DFT results

1. the reaction SiH3N(CH3)2* → SiH2N(CH3)2* + H* on Si-terminated TaSi2(10-12) precovered with 7.9 CH3O per nm², 1.53 nm² cell: harmonic transition-state theory on rev-vdW-DF2 (remark: this method missed its lab check on clean surfaces' barriers; the surface itself rearranges; the layer rearranges into a lower form than its reference; an adsorbed state may be short-lived; it may split as it lands; the layer has a lower arrangement that the search missed; counts from the reactant's rearranged layer; the top may be too high, as its layer is in a higher form than the reactant's; the search may have missed a lower arrangement of the layer; may include a further rebuilding of the surface; may be too fast, as any rise to the separated fragments isn't counted) log10 of the rate constant of the forward reaction in s⁻¹ at 200 °C -1.9, log10 of the rate constant of the forward reaction in s⁻¹ at 300 °C 0.1, log10 of the rate constant of the forward reaction in s⁻¹ at 400 °C 1.5
2. reaction Mo(PhEt)2* + O* → Mo(PhEt)* + cyclo[C(CH2CH3)(O)CHCHCHCHCH]* on Mo(110), PhEt: ethylbenzene: harmonic transition-state theory on optB88-vdW//rev-vdW-DF2 (remark: the same calculation in rev-vdW-DF2 missed its lab check on barriers; an adsorbate's ring lies on the surface, and has nearly left its metal; the path may rise further; only an estimate, as no saddle converged) log₁₀(k_−1/s⁻¹), reverse step, per site with θ = 1 for each reacting adsorbate, T = 300 °C -12.7
3. SiHMe3 adsorbed on fluorinated rutile SnO2(110), with 4.7 terminal F and 4.7 bridging F per nm², molecular adsorption, coverage 0.78 nm⁻²: HSE06-D3//r2SCAN+rVV10 (remark: not checked against measurements; depends on the slab's thickness; at best metastable, as a reacted form is lower in r2SCAN+rVV10) adsorbate binding energy E$_b$ (more negative = stronger binding) -0.57 eV
4. amorphous oxide of In and Zn in the atomic ratio 1:5, O atom (bonded to 2 In and 2 Zn; 3.08 Å from the defect) at an O vacancy holding one H (charge +1; as H on metal; the missing O was bonded to 2 In and 2 Zn; nearest metals Zn at 2.0 Å, In at 2.2 Å, Zn at 2.3 Å, In at 2.4 Å and In at 2.8 Å): HSE06 on r2SCAN geometries (remark: such values missed their lab check; a learned potential made the glass) ¹⁷O NMR quadrupolar coupling parameter C_Q 3.18 MHz
5. wurtzite InN in P63mc, C on N's site, neutral, 1 unpaired electron, 1e20 defects/cm³, averaged over directions: r2SCAN + T-matrix and Boltzmann transport (remark: this method missed its lab check; leaves out scattering by the defect's spin or reorientation; rough, as its electronic state depends on the k-points; sensitive to a small gap between the defect's levels) κ$_L$ at 200 K 75.1 W m-1 K-1, κ$_L$ at 400 K 45.2 W m-1 K-1, κ$_L$ at 600 K 32.0 W m-1 K-1
6. tantalum carbide in #225, isolated 0.67 nm thick (100) slab, 3-layer slab: r2SCAN meta-GGA optimized spacing between layers 1 and 2, counted from the top surface 2.202 Å, optimized spacing between layers 2 and 3, counted from the top surface 2.202 Å
7. quartz (silica) in #154, pair made of a copper interstitial and substitutional tin on the silicon site ($\mathrm{Cu_{i}}$–$\mathrm{Sn_{Si}}$), charge +2, spin 1/2, about C1 symmetry, nucleus: O with 2 Si at 1.68 Å and 1 Cu at 1.91 Å, 1.91 Å from the atom with the most spin: DD-PBE0 on HSE06 geometries ¹⁷O isotropic hyperfine coupling constant -29.2 MHz, ¹⁷O dipolar hyperfine coupling T (A∥ = a$_{iso}$ + 2T) -7.32 MHz, e²qQ/h for ¹⁷O 5.15 MHz, Voronoi atomic spin population ρ 0.034 electrons
8. Si(100)-(2×1), with one OH and one H on each dimer, and every OH on the same side of the row, C atom (in C4H12O4Ti; bonded to 3 H and O; C-O 1.40 Å; one of 3 alike) of reacted Ti(OMe)4 (turned into C4H13O5Ti (with OH from the slab, on Si)), coverage 0.85 per nm²: r2SCAN+rVV10 (remark: the surface is metastable, as it has a lower form; other products may be lower) d$_{min}$(C–H) 1.09 Å, distance from C to its farthest bonded H neighbor 1.10 Å, height z (z = 0 at the top heavy atom of the adsorbate-free surface) 2.7 Å